Calculated properties

* Ca$_{2}$YPt$_{9}$ intermetallic (space group C2/m), substitutional hafnium impurity at the calcium site, site fraction 1/6: PBEsol D(E) averaged from about 0.4 eV below to about 0.4 eV above E$_{F}$ 0.660 states/eV per atom
* magnesium rhodium palladium boride (MgRh$_{2}$PdB) (space group P2/m), substitutional gold impurity at the palladium site, site fraction 1/6: v2-sregTM D(E) averaged from about 0.4 eV below to about 0.4 eV above E$_{F}$ 0.728 states/eV per atom